Calculated properties

1. trigonal Ga2Pd2YZn (P-3m1), (11-20) face, 4.3 Å thick layer: DFT-HSE06 theoretical E_g 0.00 eV
2. trigonal Ge2NiPdPt2 (P3m1), point defect Ir_Pt (next to 4 Ge, 3 Pd and 3 Pt), 1-in-12 replacement: HISS density of states within about 0.4 eV of the Fermi energy 0.257 states/eV per atom
3. ZnIn2Se3S (Cm): DFT-PBEsol crystal density 5.188 g/cm³, average nearest-neighbour interatomic distance 2.436 Å, length of lattice vector a 8.106 Å, length of lattice vector b 7.996 Å, c lattice constant 5.570 Å, conventional unit-cell parameter β 90.78 °
4. Ru5AuGa6 (Immm): DFT-PBEsol K_0 211 GPa
5. rhombohedral RbBiF6 (rubidium hexafluorobismuthate) (R-3): DFT-HSE06 theoretical min. direct gap 5.424 eV
6. rhombohedral KPF6 (potassium hexafluorophosphate) (R-3): CAM-B3LYP theoretical max. energy gap near E_F 13.26 eV, theoretical HOMO-LUMO gap 13.26 eV
7. LiSrBi (Pnma), Ba substituting for Sr, 1 in 8: DD-r2SCANH theoretical max. energy gap near E_F 1.322 eV, theoretical HOMO-LUMO gap 1.322 eV
8. tetragonal ClLiO2 (P4_2/ncm), 2D sheet, 1-layer slab: HSE06+D3 theoretical min. direct gap 5.446 eV
9. RbY2TlS4 (P-6m2), (11-20) surface, 6.0 Å film: DFT-HSE06 CBM depth below vacuum 1.78 eV
10. trigonal AgCo (P-3m1), (10-10) face, 7.0 Å thick layer: PBEsol+DMFT largest local d moment surviving at long times in the paramagnet 1.576 Bohr magnetons, largest instantaneous d-shell magnetic moment 1.858 Bohr magnetons, mass enhancement factor 4.096
11. monoclinic SnY2Zn (P2_1/m): DFT (LDA) theoretical E_g 0.00 eV
12. orthorhombic BiF3 (bismuth trifluoride) (Cmcm), (100) face, 9.5 Å thick layer: DFT-HSE06 CBM depth below vacuum 1.96 eV
13. Bi4As4Se8TeS3 (Pm): r2SCAN+D3(BJ) (remark: doubtful: it includes the strain energy of another functional's geometry) ΔH_mix relative to BiAsSe2Te (R-3m) and BiAsSe2S (R-3m) 6.348 meV per atom
14. tetragonal CuRhScSi2 (I-4m2), point defect Cu_Rh^{×}, simulation box of 25 atoms: DFT-r2SCAN mean outward relaxation of the nearest neighbours around the defect 0.017 Å, maximum host-atom displacement Δr_max 0.023 Å
15. orthorhombic Ca3OSi (Imma), point defect Ir_Ca (10-fold site), 1-in-18 replacement: DFT (LDA) (remark: doubtful) M_tot per cell 0.002 Bohr magnetons, maximum atom-resolved spin moment 0.000 Bohr magnetons
16. monoclinic Ag3Al5 (Cm), (010) face, 7.3 Å thick layer: DFT-r2SCAN E_vac − E_F 4.17 eV